First-principles data

[r2SCAN meta-GGA] magnesium hafnate(11-20) [R3c, rhombohedral], top layer O, then 2 O, from the bulk band edges: EA = 1.7 eV
[r2SCAN meta-GGA] ordered Hf0.875Ti0.125O2(001) [P-1, triclinic], top layer 2 O, then 2 Hf, 2 O, 2 O, 2 Hf and 2 O and, on the other side, top layer 2 O, then HfTi: mean specific surface energy = 1.58 J/m², occupied surface-state energy referenced to the valence band top = 0.21 eV, mean surface stress (f_xx + f_yy)/2 (tension positive) = 1.9 N/m
[r2SCAN with HSE06 band edges] Na2 O2 Pd1 [Immm, orthorhombic], C on the O site (C_O): PL FWHM (300 K, hole capture, initial charge -1) = 0.38 eV
[r2SCAN meta-GGA] Co3 Fe1(102) [P4/mmm, tetragonal], top layer Co3 Fe1, then Co3 Fe1: mean tensile surface stress (τ_11 + τ_22)/2 = 3.0 N/m
[r2SCAN meta-GGA] Cu3Au-type Ni3Pt(100), top layer 2 Ni, then NiPt and, on the other side, top layer NiPt, then 2 Ni: mean specific surface energy = 2.39 J/m², mean surface stress (f_xx + f_yy)/2 (tension positive) = 2.2 N/m
[HSE06 hybrid DFT] As1 Cd2 P3 Si2 [C2, monoclinic], C on the As site (C_As): (0/-) charge transition level above the VBM = 0.03 eV, (0/-) charge transition level below the CBM = 1.88 eV
[r2SCAN+rVV10 with HSE06 band edges] ilmenite-type TiSnO3 [R-3], Sn vacancy, in the growth that favours it most: charge-state 0 formation energy (E_F at the VB maximum) = 2.86 eV, charge-state -1 formation energy (E_F at the VB maximum) = 2.87 eV, charge-state -2 formation energy (E_F at the VB maximum) = 2.93 eV
[HSE06 hybrid DFT] Dy(IO3)3 [P21/c], Cl on O's site, site 4e at 0.37 0.66 0.05 (remark: 4f levels left out): (+/0) charge transition level above the VBM = 2.07 eV, (+/0) charge transition level below the CBM = 2.83 eV, (0/-) charge transition level above the VBM = 3.16 eV, (0/-) charge transition level below the CBM = 1.75 eV
[r2SCAN+rVV10] S1 Te2 Zr1 [P21/m, monoclinic]: layer thickness d (between outermost atomic centres) = 6.74 angstrom, interlayer d-spacing of the bulk = 9.78 angstrom, minimum interlayer atom–atom distance = 4.13 angstrom
[DD-RSH-CAM] Li1 S1 Tl1 [P4/nmm, tetragonal], Mg on the Li site (Mg_Li): (+/0) charge transition level above the VBM = 1.73 eV, (+/0) charge transition level below the CBM = 0.00 eV
[HSE06 hybrid DFT] natrotantite (Na2Ta4O11), Ti on the Ta site (Ti_Ta), 18e (0.36, 0, 0.25): (-/2-) charge transition level above the VBM = 4.45 eV, (-/2-) charge transition level below the CBM = 0.56 eV
[HSE06 hybrid DFT] tellurium [P63mc, hexagonal]: calculated E_g (monolayer) = 1.05 eV
[r2SCAN+U+rVV10] Cr1 F3 In1 [C2/m, monoclinic]: calculated minimum direct band gap = 1.29 eV
[HSE06 hybrid DFT] BaTeO3 [P21/m], (010) surface, ending in O over BaTeO, from the bulk band edges: IP = 6.5 eV
[r2SCAN meta-GGA] cadmium telluride, migration of the Pt interstitial, zinc-blende, q = 0 (remark: this method missed its lab check): migration energy for three-dimensional diffusion = 0.51 eV
[r2SCAN with HSE06 band edges] Y2Mo3O12 [Pba2], Zr on Y's site, site 4c at 0.19 0.5 0.47 (remark: further charges may be stable): N_unpaired (q = +1) = 0.00, N_unpaired (q = 0) = 1
[r2SCAN+rVV10] ordered Mg0.75Zn0.25Te [P-43m, cubic]: convex hull distance ΔE_hull = 15 meV per atom, cohesive energy (E_coh) = 3.03 eV atom⁻¹, crystallographic density D_x = 4.20 g cm⁻³, ΔE_f with SOC = -0.881 eV atom⁻¹
[r2SCAN+rVV10] Cd1 Mg2 Te5 Zn2(1110) [I-4m2, tetragonal], top layer Cd1 Mg2 Te5 Zn2, then Cd1 Mg2 Te5 Zn2, from the bulk band edges: IP = 5.6 eV
[r2SCAN meta-GGA] orthorhombic lanthanum lutetium oxide(100), top layer 2 O, then LaO, from the bulk band edges: EA = 0.9 eV
[r2SCAN+rVV10] KCdGeAs2 [P-1], (100) surface, ending in K over K and 2 As: γ_surf = 0.4 J/m²
[r2SCAN+rVV10] Ba1 F10 Te2(20-1) [C2/c, monoclinic], top layer 2 F, then F, from the bulk band edges: IP = 8.3 eV
[HSE06 hybrid DFT] Ba1 La2 S4(001) [Pnma, orthorhombic], top layer S, then S and Ba, from the bulk band edges: IP = 6.4 eV
[r2SCAN with HSE06 band edges] Ca2Ta2O7 [C2/m], F on O's site, site 8j at 0.23 0.16 0.21, in the growth that favours it most: charge-state +1 formation energy (E_F at the VB maximum) = -3.25 eV, charge-state 0 formation energy (E_F at the VB maximum) = 1.74 eV, charge-state -1 formation energy (E_F at the VB maximum) = 7.17 eV
[r2SCAN+rVV10 with HSE06 band edges] kesterite-type Cu2ZnGeTe4, Ge-site vacancy (V_Ge), at the chemical potential limit most favorable to the defect (remark: further charges may be stable): formation energy with the Fermi level at midgap = 1.78 eV